Calculated properties

With PBEsol, we obtain for Al substituting for Ca in CaZnF4 (Cmmm) (1 in 4) a substitution energy of 2.92 eV.
Calculations on a Bi dopant on an As site (site 2 of 3) in Al1 As3 Ga5 P3 (No. 6) (1 in 6) with PET-OMat-S (machine-learned potential) yield a substitution energy of 1.53 eV.
Calculations on Si substituting for Ge in hexagonal-diamond Ge (P63/mmc) (1 in 36) with AM05 (remark: doubtful: it includes the strain energy of another functional's geometry) yield a substitution energy of 0.08 eV.
With PBEsol, we obtain for a Mo dopant on a Hf site in C1 Hf1 N1 Zr1 (No. 156) (1 in 9) a substitution energy of 2.03 eV.
Calculations on a Hf dopant on a Zr site in Co7 Si6 Zr4 (No. 229) (1 in 8) with PBEsol yield a substitution energy of -0.01 eV.
Calculations on a Se dopant on a S site (site 4 of 4) in Mo3 S8 W1 (No. 25) (1 in 16) with PET-MAD-S 1.6+D3(BJ) (machine-learned potential) yield a substitution energy of 0.50 eV.
With PBEsol, we obtain for a Sn dopant on an Al site in Al1 As1 In1 P1 (No. 25) (1 in 8) a substitution energy of 1.69 eV.
With PET-OMat-S (machine-learned potential), we obtain for an In dopant on a Hf site in Hf1 Te2 (No. 164) (1 in 9) (remark: doubtful: it includes the strain energy of another functional's geometry) a substitution energy of 2.33 eV.
With r2SCAN, we obtain for a F dopant on an O site in cuprite-type Ag2O (1 in 8) (remark: doubtful) a substitution energy of -0.37 eV.
With PBE+D3(BJ), we obtain for a Bi dopant on a Te site (site 4 of 8) in Mo1 Te4 W1 (No. 6) (1 in 16) a substitution energy of 0.94 eV.
Calculations on a N dopant on an O site (site 4 of 4) in Nb1 O10 Ta1 V2 (No. 75) (1 in 20) with PBEsol yield a substitution energy of 5.34 eV.
Calculations on a Cl dopant on a Se site in antifluorite Li2Se (No. 225) (1 in 16) with LDA yield a substitution energy of 0.89 eV.